r2SCAN with semicore states predicts that a Ga atom (bonded to 4 O at 1.81 to 1.90 Å) in amorphous In-Ga oxide (In:Ga = 1:5) (defect-free, quenched sample 6) (remark: such values missed their lab check; a learned potential made the glass) has a ⁷¹Ga NMR quadrupolar coupling parameter C_Q of -22.0 MHz.
HSE06 hybrid DFT gives the $\mathrm{N_{O}}$–$\mathrm{N_{O}}$ pair in anatase (TiO$_2$) (charge -1, spin 1/2, about C1 symmetry, nucleus: N with 3 Ti at 1.96 to 2.05 Å, part of the defect and with the most spin) (remark: this charge is never the stable one) a spin-up minus spin-down p occupation in the atom's PAW sphere of 0.494 electrons.
HSE06 hybrid DFT predicts that an O vacancy near the interface of amorphous ZrO2 on amorphous Al2O3 (1.9 Å into the amorphous Al2O3 from interface 1, at a site bonded to 3 Al) (remark: one site in one model) has a net spin polarization N↑ − N↓ in charge state +1 of 1 μ_B, a closest Al–Al distance across the vacancy at charge +1 of 2.84 Å and a largest atomic Hirshfeld spin population, on Al, charge state +1 of 0.30 μ_B.
r2SCAN with semicore states gives a Ga atom (bonded to 4 O at 1.84 to 1.91 Å) in amorphous InGaZnO_x (In/Ga/Zn molar ratio 2/1/3) (quenched, defect-free, sample ID 7) (remark: such values missed their lab check; a learned potential made the glass) a ⁷¹Ga NMR quadrupolar coupling parameter C_Q of 14.9 MHz.